Simulation summary

Formula & Symmetry & Theory & p-type doping limit above the VBM [eV] & n-type doping limit (E$_{CBM}$ − E$_F$) [eV] \\
\hline
In$_2$MoO$_6$ & P4$_2$/mnm & r2SCAN with HSE06 band edges & 2.04 & -0.75 \\